DFT results

monoclinic hafnium(IV) oxide in P2₁/c, pair made of a S-on-O substitution and an O interstitial (S_O–Oᵢ)
functional: DFT-r2SCAN
remark: S_O–O_i(+6) has rearranged away from the named sites; S_O–O_i(+6) may not be converged
metastable charge-state transition level (6+/5+) referenced to the VBM: 0.86 eV